crystal  system  functional  remark  result
SiO2(101) (α-cristobalite, 4.9 single silanols/nm²)  reaction Ta-O-H* + ZnEt2 → Ta-O-ZnEt* + C2H6 (next cycle's ligand exchange; following O-H* + TaCl5 → O-TaCl4* + HCl and then O-TaCl4* + H2O → O-TaCl3(OH)* + HCl and then O-TaCl3(OH)* + H2O → O-TaCl2(OH)2* + HCl and then O-TaCl2(OH)2* + H2O → O-TaCl(OH)3* + HCl and then O-TaCl(OH)3* + H2O → O-Ta(OH)4* + HCl; the grafted Ta is bonded to one O and one OH of the surface), simulation cell of area 1.63 nm²  HSE06-D3(BJ)//r²SCAN+rVV10 with a ωB97M-V cluster correction  not checked against measurements  E(pre-reaction complex) − E(surface) − E(gas-phase reactant) -0.76 eV; reaction energy with reactants and products at infinite separation -1.73 eV; energy change on going from infinitely separated reactants to surface-bound products, before any desorb -1.86 eV; E_des of the gas-phase product 0.14 eV
otherwise H-covered Si(001)-2×1 with rebonded SB steps  reaction SiH2Cl2(g) → SiH2Cl* + Cl* (dissociative adsorption) at two neighbouring rebonded atoms at a step's foot (bare Si and bare Si), 4.73 nm² cell  HSE06-D3(BJ)//r²SCAN+rVV10  not checked against measurements  adsorption energy before reaction, E(adsorbed) − E(separated) -0.52 eV; reaction energy ΔE, separated reactants → product -2.75 eV
Br-Ge(100) surface (2×1, 1 Br on each dimer atom)  etch step (*Ge)2(*GeBr)GeBr + HCl(g) → (*Ge)2GeBrCl + *GeHBr (HCl breaking the Ge-Ge dimer bond), in-plane cell area of 1.28 nm²  r²SCAN+rVV10  not checked against measurements  E_ads = E(surface + reactant) − E(surface) − E(reactant) -0.19 eV; ΔE (separated reactants → product) 0.52 eV
β-phase Si3N4(0001) at coverages of 6.0 NH2 nm⁻² and 6.0 NH nm⁻²  reaction N-H* + Nb(OEt)5 → N-Nb(OEt)4* + EtOH (first ligand exchange), simulation cell of area 1.50 nm²  HSE06-D3(BJ)//r²SCAN+rVV10 with a ωB97M-V cluster correction  not checked against measurements  E(pre-reaction complex) − E(surface) − E(gas-phase reactant) -1.42 eV; reaction energy with reactants and products at infinite separation -0.24 eV; energy change on going from infinitely separated reactants to surface-bound products, before any desorb -0.79 eV; E_des of the gas-phase product 0.56 eV